| Compound | Functional | Remark | Segregation energy relative to the same defect in bulk NiSi2 (negative = favourable) [eV] |
|---|---|---|---|
| diffusion of the pair of substitutional Sb and a vacancy on Si sites along the Σ5 (310)[001] symmetric tilt grain boundary in fluorite NiSi2 | DFT (PBEsol) | not checked against measurements | -0.68 |